Formula; Space group; System; Method; Remark; Result
clean (10-10)-oriented GaN surface; -; "reaction NH3(g) → NH2* + H* (dissociative adsorption; NH2 goes to the Al atom and H to the N atom) at two bonded surface atoms (bare Al and bare N), in-plane supercell area 1.32 nm²"; RPBE//r2SCAN+rVV10; "r2SCAN+rVV10 missed its lab check on barriers; a state may be no true minimum"; reverse barrier height Eb,rev 1.08 eV
2H-WS2 (P63/mmc) substitutionally doped with niobium to 5.7×10²⁰ cm⁻³ (3.12% of the tungsten sites); -; bulk layered host at its undoped r2SCAN+rVV10 lattice constants, regularly spaced neutral dopants, without spin-orbit effects; TASK on r2SCAN+rVV10 geometries; the same calculation in HSE06 missed its lab check; "computed carrier-induced bandgap shift at matched hole density (undoped host, uniform neutralising background) 0.004 eV; optical effective mass of the undoped host with the same number of holes in a jellium background 0.740 m_e; unscreened plasma energy Ep of the host crystal with the same hole density compensated by jellium instead of dopant ions 1.03 eV"
Ti2N; P42/mnm; interstitial O, most stable site, O next to 6 Ti and 2 N, O taken from H2O with release of H2; PBEsol on rescaled r2SCAN geometries; not checked against measurements; "solution energy without ZPE correction -1.60 eV; E_sol incl. r2SCAN ZPE -1.82 eV"
β-Ga2O3; C2/m; interstitial N, net spin 1 μB at charge +4 and 0 μB at charge +3; DFT (r2SCAN); "the same atoms are lower as another defect; one charge would lose its carrier to a band; from an extrapolated curve; such barriers missed their lab check, and real ones can be far lower"; "classical electron capture barrier at charge +4 from the configuration coordinate diagram 0.44 eV; Marcus-theory energy barrier to electron capture, initial charge +4 0.49 eV"
vacuum-separated Hf0.5Zr0.5O2 (001) slab containing 2 cation planes and constructed from the tetragonal structure (space group P42/nmc); -; orientation given for a 3.6 × 3.6 × 5.2 Å bulk cell, Hf planes alternating with Zr planes, adsorbate-free, no symmetry breaking allowed; PBEsol on r2SCAN+rVV10 geometries; "not checked against measurements; keeps its phase only while its symmetry is held"; "E_surf (mean of both faces) 1.28 J m-2; energy with respect to the bulk monoclinic (P21/c) phase 1130.2 meV per cation; magnitude of the vacuum-level offset between the two faces 0.00 eV"
dissociative ionization of gaseous ScCl3(OH2) by electron impact to give ScCl3 + H2O⁺ + 2 e⁻; -; -; B2GP-PLYP-D3(BJ)//ωB97X-D3(BJ); not checked against measurements; reaction threshold energy from thermochemistry at 0 K 13.75 eV
Si-O bond breaking by OH⁻(aq) in SiO2 modeled as a SiF3-OSi(OH)2F cluster; -; 3 extra explicit H2O, [etchant] = 1 M, associative pathway; r2SCAN-D4/SMD//B3LYP-D4; this method missed its lab check; "ΔG‡(25 °C, largest rise from reactants or any earlier minimum) 58.8 kJ/mol; log10 of the pseudo-first-order Eyring rate constant per bond in s⁻¹ at 25 °C and 1 mol/L etchant 2.5"
reactant complex of the gas-phase abstraction MoH2Cp2 + O → MoHCp2 + OH; -; S = 1; PW6B95-D3(BJ)//ωB97X-D3(BJ); not checked against measurements; ΔH_298 with respect to the isolated reactants -125.3 kJ/mol